DFT results

## InGaZnO$_{4}$ (amorphous), Zn atom (bonded to 4 O at 1.93 to 2.06 Å), no defects, quench #8
LAK on r²SCAN geometries results
remark: such values missed their lab check; a learned potential made the glass; the sign means little, as η is near 1
⁶⁷Zn quadrupole coupling constant (C_Q): 26.5 MHz